Calculated properties

r²SCAN with HSE06's shift gives melt-quenched amorphous GeSbS (atomic ratio Ge:Sb:S = 18:26:56) (remark: a learned potential made the glass; this method failed a lab check: Tauc gap, between like materials) a calculated band gap energy by the Tauc method of 1.43 eV. r²SCAN with HSE06's shift gives amorphous Si54B35Mg11 oxynitride with 50% N (remark: a learned potential made the glass) a calculated band gap energy by the Tauc method of 5.01 eV and an index of refraction at 633 nm of 1.734. r²SCAN+rVV10 predicts that melt-quenched amorphous AsSeS (atomic ratio As:Se:S = 23:39:38) (remark: a learned potential made the glass) has a mass density of 3.509 g/cm3, an elastic modulus of 13.4 GPa, an average coordination number Z of 2.22, an average bond distance of 2.301 Å and an E_form of 0.0192 eV atom⁻¹. r²SCAN with HSE06's shift predicts that melt-quenched amorphous BCN:H (22 at.% B, 8 at.% C, 22 at.% N and 48 at.% H, 1.651 g/cc) (remark: a learned potential made the glass; this method failed a lab check: refractive index) has an index of refraction at 633 nm of 1.829. r²SCAN predicts that melt-quenched amorphous Al–Si–Ca–O (28.3 at.% Al, 7.1 at.% Si, 3.9 at.% Ca and 60.6 at.% O) (remark: a learned potential made the glass) has a zero-frequency dielectric constant of 8.07. r²SCAN with HSE06's shift predicts that melt-quenched amorphous Si–Al–Y–Zr–O (18.8 at.% Si, 6.7 at.% Al, 6.4 at.% Y, 3.6 at.% Zr and 64.5 at.% O) (remark: a learned potential made the glass) has a calculated band gap energy by the Tauc method of 5.85 eV and an index of refraction at 633 nm of 1.682. r²SCAN+rVV10 predicts that amorphous Hf70Zr19Nb11 oxide (remark: a learned potential made the glass) has a mass density of 8.160 g/cm3, an elastic modulus of 135 GPa, an average cation coordination number of 6.42, an average bond distance of 2.101 Å and an E_form of -3.61 eV atom⁻¹. r²SCAN+rVV10 gives melt-quenched amorphous Zr–Bi–Ti–Ge–O (19.5 at.% Zr, 9.4 at.% Bi, 4.2 at.% Ti, 1.7 at.% Ge and 65.1 at.% O) (remark: a learned potential made the glass) a mass density of 6.196 g/cm3, an elastic modulus of 95.1 GPa, an average cation coordination number of 5.98, an average bond distance of 2.141 Å and an E_form of -2.95 eV atom⁻¹. r²SCAN+rVV10 predicts that melt-quenched amorphous Si–Al–Ca–O (21.7 at.% Si, 9.9 at.% Al, 5.1 at.% Ca and 63.3 at.% O) (remark: a learned potential made the glass) has a mass density of 2.544 g/cm3, an elastic modulus of 74.2 GPa, an average cation coordination number of 4.32, an average bond distance of 1.812 Å and an E_form of -3.08 eV atom⁻¹. r²SCAN gives a-WMoB (atomic ratio W:Mo:B = 57:12:31) (remark: a learned potential made the glass) a mass density of 15.21 g/cm3, an average coordination number Z of 11.7, an average bond distance of 2.650 Å and an E_form of 0.0721 eV atom⁻¹. r²SCAN+rVV10 predicts that melt-quenched amorphous BC:H (42 at.% B, 48 at.% C and 10 at.% H, 1.727 g/cc) (remark: a learned potential made the glass) has an elastic modulus of 155 GPa, an average coordination number Z of 3.64, an average bond distance of 1.600 Å, an E_form of 0.342 eV atom⁻¹ and a hydrostatic pressure of -4.3 GPa. r²SCAN+rVV10 gives melt-quenched amorphous Si–La–Ca–O–N (20.4 at.% Si, 14.9 at.% La, 3.9 at.% Ca, 48.7 at.% O and 12.2 at.% N) (remark: a learned potential made the glass) a mass density of 4.455 g/cm3, an elastic modulus of 86.4 GPa, an average cation coordination number of 5.39, an average bond distance of 2.183 Å and an E_form of -2.97 eV atom⁻¹. r²SCAN gives melt-quenched amorphous Si–Mg–O–N (32.4 at.% Si, 8.1 at.% Mg, 32.7 at.% O and 26.8 at.% N) (remark: a learned potential made the glass) a zero-frequency dielectric constant of 7.93. r²SCAN+rVV10 gives melt-quenched amorphous Sb4Se3S3 (remark: a learned potential made the glass) a mass density of 4.668 g/cm3, an elastic modulus of 19.6 GPa, an average coordination number Z of 2.56, an average bond distance of 2.576 Å and an E_form of -0.205 eV atom⁻¹. r²SCAN predicts that melt-quenched amorphous Zr–Si–Hf–Ti–O (13.7 at.% Zr, 9.7 at.% Si, 8.3 at.% Hf, 1.7 at.% Ti and 66.7 at.% O) (remark: a learned potential made the glass) has a zero-frequency dielectric constant of 14.3. r²SCAN+rVV10 gives melt-quenched amorphous In–Zn–Sn–O (30.1 at.% In, 8.7 at.% Zn, 2.5 at.% Sn and 58.8 at.% O) (remark: a learned potential made the glass) a mass density of 6.641 g/cm3, an elastic modulus of 104 GPa, an average cation coordination number of 5.32, an average bond distance of 2.126 Å and an E_form of -1.73 eV atom⁻¹. r²SCAN+rVV10 predicts that amorphous Hf54Nb36Y10 oxide (remark: a learned potential made the glass) has a mass density of 7.085 g/cm3, an elastic modulus of 127 GPa, an average cation coordination number of 6.15, an average bond distance of 2.087 Å and an E_form of -3.41 eV atom⁻¹. r²SCAN+rVV10 predicts that melt-quenched amorphous SiB (2.318 g/cc) (remark: a learned potential made the glass) has an elastic modulus of 158 GPa, an average coordination number Z of 4.82, an average bond distance of 2.043 Å, an E_form of 0.308 eV atom⁻¹ and a hydrostatic pressure of -3.0 GPa. r²SCAN with HSE06's shift predicts that melt-quenched amorphous Si–Al–Ca–O–N (20.3 at.% Si, 14.6 at.% Al, 5.7 at.% Ca, 41.6 at.% O and 17.8 at.% N) (remark: a learned potential made the glass) has a calculated band gap energy by the Tauc method of 5.44 eV and an index of refraction at 633 nm of 1.738. r²SCAN+rVV10 predicts that melt-quenched amorphous GeSbTeSe (atomic ratio Ge:Sb:Te:Se = 14:20:16:50) (remark: a learned potential made the glass) has a mass density of 4.903 g/cm3, an elastic modulus of 16.1 GPa, an average coordination number Z of 2.52, an average bond distance of 2.563 Å and an E_form of -0.145 eV atom⁻¹. r²SCAN with HSE06's shift gives melt-quenched amorphous Ge5Si2Se3 (remark: a learned potential made the glass) an index of refraction at 1550 nm of 3.775. r²SCAN+rVV10 predicts that melt-quenched amorphous Hf–Lu–O (21.4 at.% Hf, 14.3 at.% Lu and 64.3 at.% O) (remark: a learned potential made the glass) has a mass density of 9.440 g/cm3, an elastic modulus of 139 GPa, an average cation coordination number of 6.36, an average bond distance of 2.165 Å and an E_form of -3.76 eV atom⁻¹. r²SCAN predicts that amorphous Fe45B30Co25 (remark: a learned potential made the glass) has a mass density of 7.460 g/cm3, an average coordination number Z of 11.8, an average bond distance of 2.387 Å and an E_form of -0.0307 eV atom⁻¹. r²SCAN with HSE06's shift gives melt-quenched amorphous Zn–Ge–Sn–O (23 at.% Zn, 12.3 at.% Ge, 5.7 at.% Sn and 59 at.% O) (remark: a learned potential made the glass) an index of refraction at 633 nm of 1.940.